First-principles data

| formula | space group | theory | energy of mixing from In5As4Sb and In5P4Sb in the I-4 structure [meV/atom] |
|---|---|---|---|
| In5As2P2Sb | P1 | PBEsol | 1.588 |